First-principles data

| Formula | Symmetry | Theory | Colour parameter L* | Colour parameter a* | Yellowness (b*) | CIE 1976 a,b chroma |
|---|---|---|---|---|---|---|
| Nb4AuGaC2 | P-6m2 | r²SCAN | 76 | 4 | -3 | 5 |
| Ca2Ru2Si2B | C2/m | r²SCAN | 71 | 5 | -3 | 6 |